First-principles data

| crystal | space group | system | functional | CBM depth below vacuum [eV] | experimental value |
|---|---|---|---|---|---|
| (110) SrCaPBr surface | #123 | film thickness 6.1 Å | DFT-PBEsol | 2.67 | - |
| (110) LiI surface | #225 | film thickness 4.2 Å | DFT (LDA) | 2.46 | LiI (Fm-3m): electron affinity 1.4 eV |
| (001) rock-salt SrS surface | #225 | film thickness 11.8 Å | HSEsol | 1.93 | - |
| Ga3P2As | P3m1 | (11-20) surface, 7.8 Å film | HSE06@PBE | 3.86 | - |
| AlGa3As4 | Cm | (010) surface, 7.9 Å film | HSE06@PBE | 3.56 | - |
| (110) PbSn4Se5 surface | #139 | film thickness 6.0 Å | DFT-PBEsol | 3.44 | - |
| (010) ordered Hf0.5Zr0.5O2 surface | #7 | film thickness 15.9 Å | RPBE | 3.25 | - |
| (100) InGa2N3 surface | #36 | film thickness 9.9 Å | PW91 | 4.87 | - |